Calculated properties

Compound & Symmetry & System & Method & Remark & Result \\
\hline
hydroxylated (0001) surface of α-Al$_2$O$_3$ with a bridging OH density of 15.3 nm⁻² & - & surface O atom (bonded to H and Al, and to P of the adsorbate; donating 2 H bonds to O; 0.5 Å above the adsorbate-free surface's top heavy atom) beside intact adsorbed PF5, surface coverage 0.73 nm⁻² & HSE06 ΔSCF on r2SCAN+rVV10 geometries & its lab check passed, but had no case like this; at best metastable, as a reacted form is lower; a bond of the surface opens & O 1s binding energy (referenced to the vacuum level of the adsorbate-free surface, calibrated to one measured line) 536.95 eV; O 1s core-level shift with respect to the substrate line 2.79 eV \\
gas-phase oxidative addition CoCp(CO) + SiH2Cl2 → CoH(SiHCl2)Cp(CO) & - & - & ωB97X-D3(BJ) & - & Hirshfeld atomic charge on cobalt in reactant 1 0.15 e; length of the reacting Si–H bond in the second reactant 1.47 Å; Mayer bond order in reactant 2 of the Si–H bond involved in the reaction 0.94; silicon partial charge in reactant 2 (Hirshfeld scheme) 0.35 e \\
clean (110)-oriented RuAl surface & - & Cl atom (in Cl2Sn; bonded to Sn, and to Ru of the surface) of reacted SnCl4 (split into Cl2Sn (on Ru) and 2 × Cl (on Al and Ru)), surface coverage 1.00 nm⁻² & r2SCAN ΔSCF on r2SCAN+rVV10 geometries & not checked against measurements; other products may be lower & ΔE$_B$(Cl 2p3/2) relative to Sn-bonded Cl in SnCl$_4$ gas with the surface's pre-adsorption work function added -3.22 eV; initial-state contribution to the Cl 2p3/2 core-level shift relative to Cl bonded to Sn in gas-phase SnCl$_4$, with the work function of the adsorbate-free surface added -0.50 eV; Cl 2p3/2 final-state shift (screening part only) vs. Sn-bonded Cl in SnCl$_4$(g), after adding the adsorbate-free surface work function -2.72 eV \\
indium–xenon neutral-atom pair in isolation & - & CM-frame energies, classical scattering off the repulsive wall of the lowest electronic state found & scalar-relativistic CCSD(T) & not checked against measurements; less sure, as one determinant describes the pair poorly & cross section for momentum transfer at an energy of 1000 eV 2.12 Å²; cross section for momentum transfer at an energy of 3000 eV 1.13 Å² \\
gas-phase electron-impact dissociative ionization Al(CF$_3$) + e⁻ → CF$_3$⁺ + Al + 2e⁻ & - & - & r2SCAN-D4//ωB97X-D3(BJ) & not checked against measurements & 0 K thermochemical limit for the reaction 11.89 eV \\
reaction MeCpH* → (MeCp)* + H* on Ir(211) & - & MeCpH: 1-methylcyclopentadiene & harmonic transition-state theory on rev-vdW-DF2 & this method missed its lab check on barriers & log10 of the forward rate constant in s⁻¹ at 200 °C 6.7; log10 of the forward rate constant in s⁻¹ at 300 °C 7.8; log10 of the forward rate constant in s⁻¹ at 400 °C 8.6; log10 of the reverse rate constant in s⁻¹ at 300 °C, per site at unit coverages 3.9; log₁₀ of the surface reaction probability per collision from the gas phase at 300 °C 0.0 \\
alpha-quartz SiO$_2$ & - & point defect C$_{\mathrm{i}}$, net magnetization 1 μB (q = -1), 0 μB (q = -2) & HISS & this method missed its lab check & transition level ε(2-/1-) measured from the VBM 7.71 eV; transition level ε(2-/1-) measured down from the CBM 1.26 eV \\
TiO$_2$ in the anatase structure with 1 interstitial Be accompanying 1 Be-for-Ti substitution per 16 formula units & - & lowest-energy configuration found, zero stress, space group P1, axes of the ideal anatase cell with a ≤ b & LDA & not checked against measurements; the cell is polar, so this may be a frozen ferroelectric's response; includes local shifts around the defects & ionic contribution to the polarization based on formal charges 12.3 μC/cm2 \\
Mo (110), bare & - & reaction C6H5* + H2 → C6H6 + H* at a full inhibitor layer of benzenethiol (bound by PhSH → C6H5* + S* + ½ H2; 2.0 per nm²), 1.54 nm² supercell & rev-vdW-DF2//r2SCAN+rVV10 & r2SCAN+rVV10 missed its lab check on layers' densities and losses; a lower path may exist; the saddle may be that of another motion & transition-state energy relative to the adsorbed state 0.28 eV; TS energy relative to separated reactants 0.20 eV; largest barrier from any local minimum along the path 0.72 eV \\
reaction Mo(CH3C(CH2)(CH3)N)* → Mo* + CH3C(CH2)(CH3)N* on Mo/N-terminated β-Mo2N(001) & - & - & rev-vdW-DF2 & this method missed its lab check; the barrier may be too low, as DFT didn't follow the whole path & transition-state energy relative to the adsorbed reactant 1.02 eV \\
F_O defect in a-In-Ga-O (In/Ga = 1/2) & - & O site originally coordinated by three Ga at 1.93, 1.95 and 1.97 Å and one In at 2.15 Å & r2SCAN & a learned potential made the glass; not checked against measurements; one site in one model; may include the glass's own relaxation; the ion has left its site, so it's more like an interstitial near a neutral vacancy & transition level ε(1-/1+) measured down from the CBM -0.78 eV \\
adsorbed NH on the Al-terminated (001) surface of θ-CuAl$_2$ & - & surface cell area 1.46 nm² & r2SCAN+rVV10//rev-vdW-DF2 & not checked against measurements & mean reaction energy per adsorbate for forming the adlayer from NH$_3$(g) and H$_2$(g), at 0.7 nm⁻² -1.44 eV; mean reaction energy per adsorbate for forming the adlayer from NH$_3$(g) and H$_2$(g), at 2.7 nm⁻² -1.60 eV; mean reaction energy per adsorbate for forming the adlayer from NH$_3$(g) and H$_2$(g), at 5.5 nm⁻² -1.63 eV \\
O interstitial in amorphous In$_2$O$_3$ & - & at a site where it rests at charge 0 as a peroxide ion, with O bonded to In at 2.22 Å, In at 2.28 Å, In at 2.34 Å, and O bonded to In at 2.15 Å, In at 2.51 Å, Fermi level at the conduction band minimum, against ½O2 & HISS & a learned potential made the glass; not checked against measurements, and a related check on crystals missed; one site in one model & energy of formation for charge state 0 0.38 eV; energy of formation for charge state -2 -1.51 eV \\
amorphous Ga$_2$O$_3$ (a-Ga$_2$O$_3$) & - & O atom (bonded to 3 Ga; 2.83 Å from the defect) at interstitial H (charge +1; as a hydroxyl; nearest metals Ga at 2.5 Å, Ga at 2.6 Å, Ga at 2.9 Å, Ga at 3.0 Å and Ga at 3.3 Å) & HSE06 on r2SCAN geometries & such values missed their lab check; a learned potential made the glass & ¹⁷O quadrupole coupling constant (C_Q) 5.33 MHz \\
TiSi$_2$(111) surface reaction Si$_3$H$_8$* → SiH$_3$SiHSiH$_3$* + H* (C54 structure, Si-terminated slab, 10.3 at./nm² of preadsorbed Cl) & - & surface cell area 1.36 nm² & optB88-vdW//rev-vdW-DF2 & the same calculation in rev-vdW-DF2 missed its lab check on clean surfaces' barriers; the layer has a lower arrangement that the search missed; the surface itself rearranges; counts from the reactant's rearranged layer; the top may be too high, as its layer is in a higher form than the reactant's; may include a further rebuilding of the surface & E$_{TS}$ relative to the gas-phase reactant 1.59 eV \\
diamond cubic Si & Fd-3m & interstitial Al, net spin 1 μB at charge +2 and 0 μB at charge +1 & HISS & such values missed their lab check & 0 K emission peak width (FWHM) for capture of a CBM electron by the +2 charge state 0.05 eV; spectral width of the emission at T = 0 K (h⁺ capture, initial q = +1) 0.05 eV \\
Pt$_5$P$_2$ & C2/c, no. 15 & r2SCAN-optimized geometry with lattice parameters b < c < a & r2SCAN with spin–orbit coupling & - & ⟨v$_F$⟩ 3.83 ×10⁵ m/s \\
polar orthorhombic (Pca21) HfO$_2$ with Y on 6.25% of the cation sites and compensating vacancies on 1.56% of the O sites & - & (111) film, +3% biaxial strain, Hf$_{30}$Y$_2$O$_{63}$ SQS cell, single domain, axis 1 = long axis, axis 3 ∥ P (fluorite reference) & PBEsol & not checked against measurements & elastic constant C$_{44}$ 72 GPa; elastic constant C$_{55}$ 19 GPa; elastic constant C$_{66}$ 78 GPa \\
a-InGaZnO$_4$ (cooling rate 270 K/ps) & - & In atom (bonded to 5 O at 2.12 to 2.17 Å), defect-free, melt-quenched sample 2 & HSE06 on r2SCAN geometries & such values missed their lab check, which had only other elements; a learned potential made the glass & ¹¹⁵In nuclear quadrupole coupling constant (C_Q) 232 MHz \\
NiSi$_2$ & Fm$\bar{3}$m, no. 225 & germanium atoms randomly occupying silicon lattice sites, defect-to-lattice-site ratio 2.9:100, corresponding to 4% of the silicon positions & PBEsol & - & rms displacement u$_{rms}$ of atoms from their lattice sites 0.03 Å; largest principal strain against the perfect crystal at equal volume (in any cell, uncertain by up to 2 points) 0.5 % \\
single Zn atom on freestanding 1T-PtS$_2$ monolayer with two S vacancies at nearest sites on opposite faces & - & - & RPBE on r2SCAN+rVV10 geometries & not checked against measurements; the empty opening is metastable; a trap on the path costs more to leave & trans-sheet penetration energy barrier measured from the as-landed position 1.07 eV \\
ZnSe & - & point defect N$_{\mathrm{Se}}$ & r2SCAN & - & net atomic charge of N from Bader analysis, defect charge state -1 -1.47 e \\
MoF$_2$* → MoF* + F* on the Si-terminated (10$\bar{1}$1) surface of hexagonal MoSi$_2$ & - & - & RPBE//rev-vdW-DF2 & this method puts whole depositions too far uphill & ΔE of reaction with adsorbates at infinite separation -0.66 eV \\
the first transition state in the aqueous cleavage of the Si-N bond of SiF3-NHSiH3 (a cluster model of silicon nitride) by H2F3⁻ & - & 3 further explicit waters, etchant at 1 mol/L, associative path; at this point: Si-F forms and H transfer & ωB97M-V/SMD//B3LYP-D4 & - & Wiberg bond index (WBI) for the Si-N bond to the departing group 0.85; IAO charge on the central Si atom 2.04 e; IAO charge on the leaving N -1.21 e; WBI(Si–F, forming) 0.12 \\
OH-terminated wz-CoO(0001), 5.7 bridge-bonded OH per nm², a model for cobalt's native oxide & - & reaction SiMe3(NMe2) → SiMe3* + NMe2* (SiMe3(NMe2) = (dimethylamino)trimethylsilane), 1.40 nm² periodic slab, gas held at 10 Pa & transition-state theory on HSE06-D3(BJ)//r2SCAN+rVV10 & r2SCAN+rVV10 missed its lab check on sticking probabilities; a higher saddle may lie on the way; no saddle was found; the product can fall back, so it assumes a further step that takes 1 s; with estimated vibrations & log10 of the site-normalized net reaction rate in s⁻¹ at 150 °C, with competing channels neglected -5.5; log10 of the site-normalized net reaction rate in s⁻¹ at 250 °C, with competing channels neglected -7.2; log10 of the site-normalized net reaction rate in s⁻¹ at 350 °C, with competing channels neglected -8.3; log10 of the site-normalized net reaction rate in s⁻¹ at 450 °C, with competing channels neglected -9.1 \\
GaAs & F-43m & Te on As's site at the As core of the 90° Shockley partial, Burgers vector 1/6⟨112⟩, line along ⟨110⟩, glide plane (111), core structure: glide set, with the double-period reconstruction, one defect per 16.0 Å of line & r2SCAN & - & Te nearest-neighbour distance at the dislocation core (q = -1) 2.61 Å; net atomic charge of Te at the dislocation core from Löwdin population analysis, charge state -1 0.20 e; separation between the most favourable binding site and the centre of the dislocation core in charge state -1 2.6 Å; ΔV/V (Voronoi) of its most favorable site in the clean core (q = -1) 5.5 % \\
gaseous FeI⁻ & - & anion of: iron monoiodide & ωB97M-V//ωB97X-D3(BJ) & - & GS spin multiplicity 5 \\
non-crystalline Ga-Zn oxide of metal composition Ga:Zn = 5:1 & - & O atom (bonded to 2 Ga and 1 Zn; to 3 Ga and 1 Zn without the defect; 1.90 Å from the defect) at an O vacancy (charge 0; the missing O was bonded to 3 Ga; nearest metals Ga at 1.5 Å, Ga at 1.6 Å, Ga at 2.2 Å, Ga at 3.4 Å and Ga at 3.7 Å) & r2SCAN & not checked against measurements; a learned potential made the glass; with the core hole its sign may differ & O 1s XPS binding energy shift (initial-state approximation) referenced to the mean of all O sites in the defect-free film -0.21 eV; defect-induced initial-state shift in the O 1s binding energy of the same atom -0.11 eV \\
In-Ga-Zn oxide (amorphous, 1:1:2 metal atomic ratio) & - & In atom (neighbours O at 2.01, 2.10, 2.21, 2.23 and 2.28 Å; nearest metal Zn at 3.01 Å; 2.24 Å from the defect) at an O vacancy (charge +1; the missing O was bonded to 1 In, 1 Ga and 2 Zn; nearest metals Zn at 1.9 Å, Zn at 1.9 Å, In at 2.2 Å, Ga at 2.9 Å and Ga at 3.6 Å) & HSE06 on r2SCAN geometries & a learned potential made the glass; it may ionize in a larger cell; this form is never the stable one in HSE06 & spin-up minus spin-down s-electron count in the atomic PAW sphere 0.008 electrons; p-orbital spin population in the atom's PAW sphere 0.012 electrons; local d spin magnetization in the PAW sphere 0.008 electrons \\
HfSiO4 & I41/amd & Ga migration by the interstitial mechanism, path: the lowest for long-range travel along one line, charge +1 & r2SCAN & it may have changed its form; not checked against measurements & migration energy at -1% strain under uniaxial stress along [100], most favorable orientation 0.214 eV; migration energy at +1% strain under uniaxial stress along [100], most favorable orientation 0.183 eV \\
Ru/o-Hf$_{0.5}$Zr$_{0.5}$O$_2$/Ru stack in short circuit ((111)-oriented Pca2_1 film, (0001)-oriented metal) & - & d = 6 cation planes, ordered cation sublattice, hcp Ru strained to be commensurate with the film, one domain, abrupt junctions, P referred to cubic fluorite, added F to outermost cation ratio of 1/2 at the top junction, P↑ (toward the top) & TASK on r2SCAN+rVV10 geometries & not checked against measurements & out-of-plane electric field in the film (negative when opposite to the polarization) 1.9 MV/cm \\
Si adatom on the Si-terminated (101) surface of ThSi$_2$-type LaSi$_2$ & - & surface atoms displaced to the lowest-energy structure found in the as-cut cell & PBEsol & the same calculation in r2SCAN missed its lab check on pure metals' adatoms; a lower path may exist & E$_m$ (∥ [010]) 0.35 eV; E$_a$ of diffusion ∥ [010], formation energy included, stoichiometric crystal at 300 °C 0.64 eV; migration energy barrier transverse to [010] 0.95 eV; total activation energy of diffusion (E$_{form}$ + E$_{mig}$), direction perpendicular to [010], stoichiometric crystal at 300 °C 1.24 eV; migration energy perpendicular to [010] referenced to the lowest metastable state on the path 0.52 eV \\